{"formula": "tetragonal copper mercury lead selenide (Cu₂HgPbSe₄)", "sg": "No. 121", "xc": "PET-OMat-S (machine-learned potential)", "formation energy from the elements [eV per atom]": -0.2}
{"formula": "MoPt2Ni", "sg": "P4/mmm", "xc": "DFT-LDA", "remark": "doubtful", "formation energy from the elements [eV per atom]": -0.1}
{"formula": "Al3NP2", "sg": "Imm2", "xc": "DFT-LDA", "formation energy from the elements [eV per atom]": -0.8}
{"formula": "tetragonal ordered Sc₀.₅Al₀.₅N", "sg": "No. 129", "xc": "HSE06 hybrid DFT", "remark": "doubtful: it includes the strain energy of another functional's geometry", "formation energy from the elements [eV per atom]": -1.6}
{"formula": "Ba2PdCuP2", "sg": "P-6m2", "xc": "r2SCAN meta-GGA", "formation energy from the elements [eV per atom]": -1.0}
{"formula": "RuCu2Al2", "sg": "P3m1", "xc": "HSE06 hybrid DFT", "formation energy from the elements [eV per atom]": -0.2}
{"formula": "triclinic SiGe₂P₃", "sg": "No. 2", "xc": "r2SCAN+rVV10", "remark": "doubtful: it includes the strain energy of another functional's geometry", "formation energy from the elements [eV per atom]": -0.1}
{"formula": "monoclinic PtS₂O₈", "sg": "No. 12", "xc": "rVV10", "formation energy from the elements [eV per atom]": -1.0}
{"formula": "monoclinic Zn₆S₅O", "sg": "No. 6", "xc": "r2SCAN meta-GGA", "formation energy from the elements [eV per atom]": -1.0}
{"formula": "trigonal sodium rhodium sulfide (NaRhS₂)", "sg": "No. 164", "xc": "DFT (PBEsol)", "formation energy from the elements [eV per atom]": -0.8}
{"formula": "tetragonal Ag₂CuGeS₄", "sg": "No. 82", "xc": "SevenNet-l3i5 (machine-learned potential)", "formation energy from the elements [eV per atom]": -0.2}
{"formula": "monoclinic Ge₄C", "sg": "No. 12", "xc": "PET-OMat-S (machine-learned potential)", "formation energy from the elements [eV per atom]": 0.4}